- CuIr₂Zr₃ (Cmmm): r2SCAN meta-GGA interband ε2 (0.5 eV) 73, interband ε2 (0.75 eV) 45, interband ε2 (1 eV) 39, interband ε2 (1.25 eV) 33, interband ε2 (1.5 eV) 23, interband ε2 (2 eV) 12